Crystal & Space group & System & Method & Result \\
\hline
trigonal LaYGa$_2$In$_2$ & P-3m1 & - & PET-OMAD-S (machine-learned potential) & softest optical mode frequency at q = 0 (negative if unstable) 67.47 cm^-1 \\
monoclinic NaSr$_2$AcTe$_2$Se$_2$ & P2/m & +3% uniaxial strain along [010] & GGA-PBEsol & softest optical mode frequency at q = 0 (negative if unstable) 40.80 cm^-1 \\
tetragonal CdZnSn$_2$As$_4$ & I-4 & at 6 GPa & MACE-MPA-0 (machine-learned potential) & softest optical mode frequency at q = 0 (negative if unstable) 33.27 cm^-1 \\
orthorhombic GaO & Immm & at 8 GPa & r²SCAN & softest optical mode frequency at q = 0 (negative if unstable) 177.2 cm^-1; mean κ$_{lat}$ (T = 300 K) 23.89 W/(m·K); average κ$_L$ at 300 K (isotopically pure) 24.14 W/(m·K) \\
tetragonal SrPtGe$_3$ & I4mm & at 5 GPa & SevenNet-0 (machine-learned potential) & softest optical mode frequency at q = 0 (negative if unstable) 53.63 cm^-1 \\
trigonal GaGeSb & P-3m1 & - & GGA-PBEsol & softest optical mode frequency at q = 0 (negative if unstable) 39.69 cm^-1 \\
orthorhombic MnGa & Cmcm & - & r²SCAN & softest optical mode frequency at q = 0 (negative if unstable) 78.86 cm^-1 \\
hexagonal Mo$_2$AuC & P6$_3$/mmc & - & GGA-PBEsol & softest optical mode frequency at q = 0 (negative if unstable) 57.82 cm^-1; basal-plane ρ$_e$-ph at 300 K 37.34 micro-ohm cm; ρ$_{ph}$(300 K) along c 38.69 micro-ohm cm; EPC constant λ 0.716; electronic MFP λ$_e$ (T = 300 K) 3.192 nm \\
rhombohedral SrMg$_2$Sb$_2$O$_8$ & R-3 & - & MACE-MPA-0 (machine-learned potential) & softest optical mode frequency at q = 0 (negative if unstable) -77.84 cm^-1 \\
tetragonal ScAsTe & P4/nmm & - & r²SCAN & softest optical mode frequency at q = 0 (negative if unstable) 70.73 cm^-1 \\
monoclinic InAlTe$_2$ & C2/m & - & GGA-PBEsol & softest optical mode frequency at q = 0 (negative if unstable) -35.08 cm^-1 \\
tetragonal Be$_4$CdTe$_5$ & I-4m2 & - & GGA-PBEsol & softest optical mode frequency at q = 0 (negative if unstable) 39.67 cm^-1; mean electronic dielectric constant ε$_∞$ 7.881; orientationally averaged refractive index in the long-wavelength limit 2.807 \\